Calculated properties

Formula  Symmetry  System  Theory  Remark  Result
Si  Fd-3m  Zr interstitial at the 30° Shockley partial dislocation, Burgers vector 1/6⟨112⟩, line along ⟨110⟩, glide plane (111), core structure: glide set, with its core atoms paired along the line, one defect per 15.4 Å of line  HSE06 on r²SCAN geometries  not checked against measurements  Fermi level above the bulk VBM at which the defect in the bulk changes between charge states +1 and 0 0.95 eV; Fermi level above the bulk VBM at which the defect in the bulk changes between charge states 0 and -1 1.07 eV
SiC  P6_3mc  interstitial silicon at the basal 90° Shockley partial with an carbon core, 4H polytype, Burgers vector 1/3⟨1-100⟩, line along ⟨11-20⟩, glide plane (0001), core structure: glide set, with the single-period reconstruction, one defect per 12.3 Å of line  r²SCAN  not checked against measurements  (+1/0) transition level above the bulk valence band maximum for the defect at the dislocation core 1.08 eV; (0/-1) transition level above the bulk valence band maximum for the defect at the dislocation core 1.98 eV; Fermi level above the bulk VBM at which the defect in the bulk changes between charge states +3 and +2 0.53 eV; Fermi level above the bulk VBM at which the defect in the bulk changes between charge states +2 and 0 1.80 eV